We ran HSE06 on Mg2NbN3 in C2/c and found that its calculated bandgap is 2.3 eV.
When TiPd6Cu in P4/mmm is calculated with r2SCAN, the calculated bandgap is 0.0 eV.